HSE predicts that Mn3O4Sr in P2/m, no. 10 has a calculated minimum vertical gap between the valence and conduction bands of 2.60 eV, a mass per unit volume of 5.31 g cm⁻³ and a formation energy with respect to competing phases of 133 meV atom⁻¹.
HSE predicts that CsDySb2Te5 in Pnma (remark: 4f levels left out) has a calculated band gap of 1.11 eV.
HSE predicts that Cs2Ni2O3 in C2/m, no. 12 has a mean atomic volume of 26.1 Å3/atom.
r²SCAN gives a (110)-oriented surface of GaLi2Na in Fm-3m, no. 225 a work function of 3.21 eV.